| compound | symmetry | system | theory | remark | result | experiment |
|---|---|---|---|---|---|---|
| cubic ScN | - | (001)-oriented surface, 11.3 Å thick film | HSE03 | - | E_vac − E_VBM 4.0 eV | - |
| ScInN2 | C2/m, no. 12 | (010)-oriented surface, 8.1 Å thick film | HSE06 | - | conduction band minimum below the vacuum level 4.1 eV | - |
| beta-NaS | - | (11-20)-oriented surface, 8.9 Å thick film | PBEsol | - | average nearest-neighbour interatomic distance 2.452 Å; separation of the film's two opposite outermost atomic planes 6.718 Å; minimum nearest-neighbour distance 2.159 Å | - |
| LaYAl2O6 | R32 | neutral Y-on-La antisite, 40-atom cell, from the pure elements | LDA | doubtful: it includes the strain energy of another functional's geometry | E_f 0.1 eV | - |
| In2BrI | Amm2, no. 38 | (010)-oriented surface, 11.6 Å thick film | PBEsol | - | E_vac − E_VBM 4.9 eV | - |
| zinc-blende ZnS | F-43m | - | PBE | - | a 5.440 Å | a = 5.409 Å (cubic) |
| HgZnF4 | Cmmm, no. 65 | (100)-oriented surface, 3.5 Å thick film | PBEsol+D3(BJ) | - | E_vac − E_VBM 6.6 eV | - |
| CuInW2O8 | C2/c | - | PBEsol | - | average distance between In and its 6 nearest neighbours 2.158 Å | - |
| Na6AgAuO2 | Fm-3m, no. 225 | - | BLYP+D3(BJ) | - | ΔH_f -1.1 eV per atom | - |
| TiZrCN | P4mm, no. 99 | - | r2SCAN | - | average DOS within approximately ±0.4 eV of the Fermi level 0.254 states/eV per atom | - |
| rhombohedral Bi2Se3 | R-3m, no. 166 | two-dimensional structure, 3 ML | PET-OMat-S+D3(BJ) (machine-learned potential) | - | energy of cleavage 0.4 J/m² | - |
| In4Se3S | Pmn21, no. 31 | two-dimensional structure, 1-layer slab | PBE+D3(BJ) | - | average nearest-neighbour interatomic distance 2.616 Å; thickness between the outermost atoms 5.435 Å; a 3.989 Å; length of lattice vector b 6.901 Å | - |
| Ga3PAsSb | P3m1, no. 156 | - | PBEsol | - | incompressibility 65 GPa | - |
| InGaAl2N4 | P-42m, no. 111 | neutral In on the Al site (In_Al), supercell of 32 atoms | PBE+D3(BJ) | - | computed largest energy gap near the Fermi level 1.672 eV | - |
| LiBiSeTe | Pmn21, no. 31 | (100)-oriented surface, 6.7 Å thick film | rev-vdW-DF2 | doubtful: it includes the strain energy of another functional's geometry | surface formation energy 0.5 J/m² | - |
| Pb2ZrTiO6 | Amm2, no. 38 | (010)-oriented surface, 12.0 Å thick film | LDA | doubtful: it includes the strain energy of another functional's geometry | surface formation energy 1.1 J/m² | - |
| CoNiGe2 | Pmc21, no. 26 | (010)-oriented surface, 17.8 Å thick film | LDA | - | average DOS within approximately ±0.2 eV of the Fermi level 0.414 states/eV per atom | - |
| Cd2Hg6SSeTe6 | Pm, no. 6 | - | Stillinger-Weber (force field) | - | incompressibility 45 GPa | - |
| AlTaN2O | Cc, no. 9 | (010)-oriented surface, 9.2 Å thick film | PBE | - | surface formation energy 1.5 J/m² | - |
| marcasite-type NiSb2 | - | (010)-oriented surface, 6.3 Å thick film | LDA | - | electron work function 4.5 eV | - |
| Zn2SSe | P63mc, no. 186 | - | PBEsol+D3(BJ) | - | computed bandgap 1.3 eV | - |
| Ge9Si | R3m, no. 160 | - | r2SCANh | - | computed largest energy gap near the Fermi level 0.935 eV; computed HOMO-LUMO gap 0.935 eV | - |
| ThCo2As2 | - | (100) thin film, ~8 Å thick, indexed on the ordered crystal's axes | LDA | - | electron work function 4.2 eV | - |
| Al6P3Sb2As | C2 | - | RPBE+D3 | doubtful: it includes the strain energy of another functional's geometry | mixing enthalpy with respect to P-4m2 Al2PSb and P-4m2 Al2PAs 4.765 meV/atom | - |